Computed values

| crystal | space group | system | method | remark | result | measured |
|---|---|---|---|---|---|---|
| HfSnS2Te2 | Imma | +1.2% biaxial strain in the (001) plane | r2SCAN | - | a-axis length 7.942 Å; lattice parameter b 8.176 Å; unit-cell parameter c 10.50 Å; mass density 6.005 g cm⁻³; mean nearest-neighbour (NN) spacing 2.661 Å; shortest Te nearest-neighbour distance 2.895 Å | - |
| GdC2 | C2/c | - | HSE06 | - | magnetization M 2.34 μ_B/atom | - |
| CaC2-III | C2/m | - | PBEsol | - | relative energy E_rel (reference: I4/mmm structure) -5.34 meV/atom | - |
| Rb3KCu2Sb2 | Pm | - | BEEF-vdW | - | effective mass of electrons 0.24 m0 | - |
| Rh6CuNiGa8 | I4/mmm | - | PBEsol | - | mass density 10.19 g cm⁻³; mean nearest-neighbour (NN) spacing 2.565 Å; a-axis length 4.200 Å; unit-cell parameter c 23.98 Å; average distance from the Ni site to its 8 nearest neighbors 2.532 Å | - |
| Y2MnS4 | Cmc21 | spins ferromagnetic | r2SCAN | - | magnetization M 0.71 μ_B/atom | - |
| Ir3Fe | Cmcm | +2% biaxial strain in the (001) plane | HSE06 | - | density of states within about 0.4 eV of the Fermi energy 0.519 states/eV per atom; max. atomic spin moment ms 3.601 μB | - |
| RuBi4Br2 | I4/m | +3% biaxial strain in the (110) plane | rev-vdW-DF2 | doubtful: the cells may differ in a second way, such as a distortion that only some of them made, so their differences needn't come from the stated change | theoretical direct gap Eg,dir 0.663 eV | - |
| BaAg2As2 | I4/mmm | - | SCAN | - | theoretical E_gap 0.00 eV | - |
| CoNi2Pd2 | I4/mmm | - | PBEsol | - | volume per atom 12.1 Å^3/atom | - |
| Ti2ZnN | R-3m | +1.6% uniaxial strain along [1-100] | r2SCAN | - | density of states within about 0.2 eV of the Fermi energy 0.582 states/eV per atom; mean Fermi velocity ⟨vF⟩ 3.115 10⁵ m/s; E(ε) − E(0) 2.272 meV/atom; uniaxial stress σ (positive in tension) 3.676 GPa | - |
| Y2Ni2Si | Immm | - | mBEEF | doubtful: it includes the strain energy of another functional's geometry | enthalpy of formation -0.65 eV atom⁻¹ | - |
| YInPt2O7 | Imma | - | HSE06 | - | theoretical E_gap 3.56 eV | - |
| Ta3Sn | Pm-3n | at 4 GPa | r2SCAN | - | density of states within about 0.2 eV of the Fermi energy 1.056 states/eV per atom | - |
| Tl | Im-3m | - | r2SCAN | - | B0 32 GPa | Tl (hcp, P63/mmc): bulk modulus 35.9 GPa |
| Ni4Au3 | I4/mmm | - | HSE06 | - | theoretical E_gap 0.00 eV | - |
| ScGeNO2 | I212121 | - | r2SCAN | - | theoretical E_gap 1.79 eV | - |
| CuY2PSe2 | I-4m2 | - | LDA | - | volume per atom 26.5 Å^3/atom | - |
| MgCdCo2O4 | Cmmm | - | LDA | - | magnetization M 0.68 μ_B/atom | - |
| RuNi3Cu4 | Cmm2 | +3.38% shear strain between [010] and [100] | HSE06 | - | theoretical E_gap 0.00 eV | - |
| SrPtGa2Si | I4mm | - | PET-MAD-S 1.6 (machine-learned potential) | - | elastic stiffness coefficient c44 42.51 GPa; isotropic Poisson ratio (VRH) 0.298; speed of sound (longitudinal, polycrystalline) 4.060 km/s; transverse wave speed cT in a polycrystalline solid 2.177 km/s; elastic Debye temperature θD 267.3 K | - |
| SnGeBi4Se8 | - | sheet, +4% biaxial strain in its plane | LDA | - | theoretical E_gap 0.00 eV | - |
| NaTaF6 | P42/mcm | - | r2SCAN0+SOC | - | volume per atom 13.5 Å^3/atom | - |
| Mg6MnAs2 | P-62c | - | MACE-MPA-0 (machine-learned potential) | not the ground state | enthalpy of formation -0.13 eV atom⁻¹ | - |
| MoC | P63/mmc | - | PET-OMat-S (machine-learned potential) | - | enthalpy of formation -0.03 eV atom⁻¹ | MoC (phase not stated): formation enthalpy -0.148 eV/atom (298.15 K) |
| Na8Mo2N4SO3 | P1 | at 5 GPa | HSE06 | - | theoretical E_gap 3.64 eV | - |
| BaHfSb2O8 | C2/m | on the lattice of BaHfAs2O8 | HSE06 | doubtful | hole conductivity effective mass (directional harmonic mean) 2.551 m0 | - |
| Ti3TaCu3 | R3m | - | r2SCAN | - | mass density 7.976 g cm⁻³; mean nearest-neighbour (NN) spacing 2.649 Å; a-axis length 2.859 Å; unit-cell parameter c 45.45 Å; average distance from the Ta site to its 12 nearest neighbors 2.903 Å | - |
| cubic KNbO3 | - | +1% uniaxial strain along [001], other dimensions held | PBEsol | - | lowest photon energy hν with α ≥ 10 μm⁻¹ 2.382 eV; reflectance (589 nm) 24.64 %; refractive index at 589 nm 2.971; optical constant k at λ = 589 nm 0.037; refractive index at 193 nm 1.713 | unstrained KNbO3 (Amm2): refractive index 2.2912 (single crystal, at 600 nm) |
| CoAgCu3 | R3m | -3% biaxial strain in the (0001) plane | vdW-DF-C09 | - | density of states within about 0.2 eV of the Fermi energy 0.579 states/eV per atom; degree of spin polarisation around EF -45.20 %; max. atomic spin moment ms 1.502 μB | - |
| TaCrW2C3 | R3m | - | r2SCAN | - | a-axis length 3.042 Å; unit-cell parameter c 28.71 Å; mass density 13.79 g cm⁻³; mean nearest-neighbour (NN) spacing 2.090 Å; shortest C nearest-neighbour distance 1.929 Å; distance from carbon to the furthest atom in its first coordination sphere 2.276 Å | - |
| hcp Cu | - | - | MACE-MPA-0 (machine-learned potential) | - | B0 130 GPa | Cu (Fm-3m): bulk modulus 140 GPa (293 K, soft) |